First-principles data

When initially bare bixbyite Y2O3(111), after adsorbing 6.2 HBr per nm² (1.94 nm² cell) is calculated with HSE06//r²SCAN+rVV10 (remark: a rebuilt layer, which a real surface needn't reach), the ΔV$_{vac}$ relative to the unmodified surface, referenced to the bulk-like potential in the slab interior is 1.20 eV.

When the bimolecular gas-phase exchange TiI4 + In(CH3)3 → Ti(CH3)I3 + In(CH3)2I is calculated with ωB97X-D3(BJ), the new Ti–C bond length in the first product is 2.01 angstrom, the first-product Mayer bond order for the newly created Ti–C bond is 1.23, the Hirshfeld charge of Ti in the first product is 0.27 e, the length of the newly formed In–I bond in the second product is 2.66 angstrom, the In-I Mayer BO (bond formed, product 2) is 0.98 and the q$_{Hirshfeld}$(In) in product 2 is 0.56 e.

We ran HSE06 on the O-Y pair (O$_{\mathrm{N}}$–Y$_{\mathrm{Al}}$) in wurtzite AlN [P6$_3$mc, no. 186] (charge 0, spin 1/2, about C1 symmetry, nucleus: Al with 4 N at 1.85 to 1.90 Å, 5.37 Å from the atom with the most spin) (remark: this charge is never the stable one) and found that its aluminum-27 nuclear quadrupole coupling eQV_zz/h is -2.34 MHz, its asymmetry parameter of the electric-field-gradient (EFG) tensor is 0.23, its spin density integrated over the atom's Voronoi cell is 0.005 electrons, its PAW-sphere s spin population of the atom is 0.002 electrons, its p-orbital spin population in the atom's PAW sphere is 0.001 electrons and its d-orbital spin population in the atom's PAW sphere is 0.001 electrons.

When a Ga atom (bonded to 4 O at 1.80 to 1.88 Å) in amorphous In-Ga mixed oxide with a molar In-to-Ga ratio of 3:1 (defect-free, quenched sample 7) is calculated with LAK on r²SCAN geometries (remark: such values missed their lab check; a learned potential made the glass), the quadrupole interaction constant C_Q of the ⁷¹Ga nucleus is 17.9 MHz.